Computed values

Task: estimate the hybrid DFT (HSE06) result for Mo on Si's site in diamond cubic Si (Fd-3m) (charge -1, spin 1/2, about D2d symmetry, nucleus: Si with 4 Si at 2.35 to 2.36 Å, 4.51 Å from the atom with the most spin, mean of 8 alike) (remark: the isotropic part lacks core polarization).
Answer: principal ²⁹Si hyperfine value (smallest in size) 1.15 MHz, principal ²⁹Si hyperfine value (middle in size) 1.60 MHz and principal ²⁹Si hyperfine value (largest in size) 1.78 MHz